| formula | symmetry | method | remark | result |
|---|---|---|---|---|
| intermetallic Ag₂Cu₂InSn | I4mm, #107 | MACE-MPA-0 (machine-learned potential) | - | C11 80.24 GPa; C12 42.66 GPa; C13 55.50 GPa; C33 113.3 GPa; C44 -2.00 GPa |
| AgInRuH6 | P312 | DFT-PBEsol | doubtful: the cell is unstable against strain in DFT | C11 153.1 GPa; C12 90.36 GPa; C13 29.45 GPa; C33 88.30 GPa; C44 -5.86 GPa |
| Ge₃H₁₂GaN | R3m, #160 | PET-MAD-S 1.6+D3(BJ) (machine-learned potential) | - | C11 12.73 GPa; C12 8.18 GPa; C13 4.65 GPa; C33 15.53 GPa; C44 4.11 GPa |
| intermetallic PdNiIn | P4/nmm, #129 | DFT-PBEsol | doubtful: the cell is unstable against strain in DFT | C11 165.3 GPa; C12 122.1 GPa; C13 113.8 GPa; C33 222.3 GPa; C44 -38.58 GPa |
| Ti3Co2Ag3 | P-62m | PET-OMat-S (machine-learned potential) | - | C11 214.3 GPa; C12 106.3 GPa; C13 83.82 GPa; C33 203.5 GPa; C44 -2.15 GPa |
| indium copper antimonide (InCu₂Sb) | R3̄m, #166 | PET-OMat-S (machine-learned potential) | - | C11 92.20 GPa; C12 52.79 GPa; C13 47.22 GPa; C33 76.55 GPa; C44 5.92 GPa |
| NaBrCl2 | R-3m | PET-MAD-S 1.6 (machine-learned potential) | doubtful: it relaxed to a cell whose proportions differ from the given one's by over 8% | C11 -0.91 GPa; C12 30.66 GPa; C13 17.11 GPa; C33 31.73 GPa; C44 3.51 GPa |
| intermetallic MgYScAu₂ | I4̄m2, #119 | SevenNet-0 (machine-learned potential) | - | C11 54.72 GPa; C12 72.95 GPa; C13 61.04 GPa; C33 101.0 GPa; C44 -2.07 GPa |
| silver copper gold arsenide (Ag₄CuAu₃As₄) | I4̄2m, #121 | MACE-MPA-0 (machine-learned potential) | - | C11 84.67 GPa; C12 68.51 GPa; C13 80.53 GPa; C33 128.5 GPa; C44 -1.22 GPa |
| NbZr2Zn3 | P4/mmm | DFT-PBEsol | doubtful: the cell is unstable against strain in DFT | C11 110.5 GPa; C12 149.6 GPa; C13 119.2 GPa; C33 130.8 GPa; C44 62.22 GPa |
| intermetallic TaNi | P4/nmm, #129 | EAM (force field) | - | C11 121.4 GPa; C12 131.4 GPa; C13 122.6 GPa; C33 176.0 GPa; C44 66.48 GPa |
| barium silver bromide (BaAg₂Br₈) | I422, #97 | DFT-PBEsol | - | C11 28.11 GPa; C12 15.13 GPa; C13 14.93 GPa; C33 27.38 GPa; C44 -0.44 GPa |
| lanthanum indium iron oxide (La₂InFeO₆) | R3̄, #148 | DFT-PBEsol | not the ground state | C11 -5.05 GPa; C12 404.7 GPa; C13 95.44 GPa; C33 227.0 GPa; C44 -626.0 GPa; highest spin magnetic moment among all atomic sites 3.880 μ_B |
| intermetallic WRuAg₂ | I4̄m2, #119 | DFT-PBEsol | doubtful: the cell is unstable against strain in DFT | C11 224.7 GPa; C12 265.7 GPa; C13 187.9 GPa; C33 344.1 GPa; C44 73.33 GPa |
| intermetallic TiMo₄Al₃ | I4/mmm, #139 | DFT-r2SCAN | doubtful: the cell is unstable against strain in DFT | C11 182.3 GPa; C12 266.1 GPa; C13 122.1 GPa; C33 302.3 GPa; C44 82.58 GPa |
| Bi₂TmS₄Br | P4/mmm, #123 | MACE-MPA-0 (machine-learned potential) | doubtful: the cell is unstable against strain in DFT | C11 87.55 GPa; C12 65.78 GPa; C13 29.37 GPa; C33 74.35 GPa; C44 -20.37 GPa |